{"compound": "tetragonal K₂Rb₂Ge₉", "space_group": "I4mm, #107", "method": "r²SCAN", "net magnetization [μB per atom]": 0.0}
{"compound": "FeNi3Si8", "space_group": "Pm-3m", "method": "r²SCAN", "net magnetization [μB per atom]": 0.0}
{"compound": "orthorhombic Ni₃ThY₃CsC₉", "space_group": "Pmn2₁, #31", "method": "r²SCAN", "net magnetization [μB per atom]": 0.0}
{"compound": "monoclinic Tl₂Ge₂O₇", "space_group": "P2₁/c, #14", "method": "HSEsol", "net magnetization [μB per atom]": 0.0}
{"compound": "hexagonal CoTa₆B₂", "space_group": "P-62m, #189", "method": "r²SCAN", "net magnetization [μB per atom]": 0.0}
{"compound": "cubic GaIr₆Ta", "space_group": "Fm-3m, #225", "method": "r²SCAN", "net magnetization [μB per atom]": 0.0}
{"compound": "orthorhombic SnIn₂ZnN₄", "space_group": "Pmn2₁, #31", "method": "r²SCAN", "net magnetization [μB per atom]": 0.0}
{"compound": "orthorhombic CrVTa", "space_group": "Imma, #74", "method": "r²SCAN", "net magnetization [μB per atom]": 0.0}
{"compound": "hexagonal Ni₂Ta₃Th", "space_group": "P6/mmm, #191", "method": "r²SCAN", "net magnetization [μB per atom]": 0.0}
{"compound": "NbW9", "space_group": "Cmmm", "method": "r²SCAN", "net magnetization [μB per atom]": 0.0}
{"compound": "hexagonal AlW₃Zr₂", "space_group": "P6₃/mmc, #194", "method": "r²SCAN", "net magnetization [μB per atom]": 0.0}
{"compound": "BeGeN2", "space_group": "Pna21", "method": "r²SCAN", "net magnetization [μB per atom]": 0.0}
{"compound": "D023 Al₃Zr", "space_group": "I4/mmm, #139", "method": "r²SCAN", "net magnetization [μB per atom]": 0.0}